{"formula": "alpha-quartz SiO2", "sg": "P3221", "case": "Cu on Si's site, charge +1, spin 2, about C2 symmetry, nucleus: O with 2 Si at 1.59 to 1.63 Å, 4.22 Å from the atom with the most spin, mean of 2 alike", "xc": "HSE06", "remark": "a lower, rearranged state exists", "isotropic ¹⁷O HFCC [MHz]": -2.13, "¹⁷O anisotropic hfi parameter (A∥ − a)/2 [MHz]": -1.86, "nuclear quadrupole coupling constant of ¹⁷O [MHz]": -5.09, "ηQ": 0.23, "integrated spin magnetization in the atom's Voronoi volume [electrons]": 0.037, "site-projected net spin of s character (PAW sphere) [electrons]": 0.001}